{"formula": "MgSn₄S₃Se₂", "sg": "#8", "xc": "DFT-PBE", "mean radius of the first coordination shell around the tin site [Å]": 2.973}
{"formula": "Sn6C5Ge", "sg": "Cm", "xc": "DFT-PBE", "mean radius of the first coordination shell around the tin site [Å]": 2.238}
{"formula": "HfSn3O8", "sg": "Cm", "xc": "DFT-PBEsol", "mean radius of the first coordination shell around the tin site [Å]": 2.056}
{"formula": "Sn₅Si₃C₄", "sg": "#6", "xc": "DFT-PBE", "mean radius of the first coordination shell around the tin site [Å]": 2.304}
{"formula": "PdNi₃Sn₂Si₂", "sg": "#6", "xc": "DFT-PBEsol", "mean radius of the first coordination shell around the tin site [Å]": 2.723}
{"formula": "Sn₅Si₂C₃", "sg": "#8", "xc": "DFT-PBEsol", "mean radius of the first coordination shell around the tin site [Å]": 2.778}
{"formula": "MnNbSn₂", "sg": "#4", "xc": "DFT-PBEsol", "mean radius of the first coordination shell around the tin site [Å]": 3.025}